Crystal & Case & Functional & Remark & Result \\
\hline
adsorbate-free rutile-type SnO2(110) & ordered monolayer of the thiol C7H8S (R-SH → RS* + H*, R = benzyl, H* on a surface anion), molecular coverage 2.33 nm⁻², 1 per periodic cell & rev-vdW-DF2 & this kind of calculation missed its lab check; sensitive to the slab's thickness; such changes were mostly too negative & change in work function on coating (the step in the vacuum level, with no band bending) -0.93 eV \\
bare Rh(111) & ordered monolayer of the thiol C6H5F9S (R-SH → RS* + ½ H2, R = 1H,1H,2H,2H-perfluorohexyl), 3.22 molecules per nm², 2 per cell & rev-vdW-DF2 & this kind of calculation missed its lab check; such changes were mostly too negative & change in work function on coating -0.15 eV \\
Ir(111) (clean surface) & ordered monolayer of the amine C4H11N (R-NH2 → RNH2*, R = butyl), molecular coverage 5.24 nm⁻², 1 per periodic cell & optB88-vdW on rev-vdW-DF2 geometries & this kind of calculation missed its lab check; such changes were mostly too negative; noisy by about 0.05 eV & change in work function on coating -3.63 eV \\
adsorbate-free GaN(10-10) & ordered monolayer of the phosphonic acid C12H24F3O3P (R-PO(OH)2 → RPO3H* + H*, R = 12,12,12-trifluorododecyl, H* on a surface anion), molecular coverage 4.06 nm⁻², 2 per periodic cell & rev-vdW-DF2 & this kind of calculation missed its lab check; such changes were mostly too negative; protons moved, so the layer isn't quite the equation's product & change in work function on coating (the step in the vacuum level, with no band bending) 2.06 eV \\